First-principles data

Calculations on VWMoCr in F$\bar{4}$3m, No. 216 with r2SCAN yield a number of electrons in occupied 3d states per Cr atom of 5.1 and an occupied Cr 3d band centre relative to E$_F$ of -1.75 eV.
With r²SCAN+rVV10, we obtain for CrTeS$_4$ in P2/m, No. 10 a d ln M/d ln V of 0.34 and a modulus of hydrostatic compression of 26.9 GPa.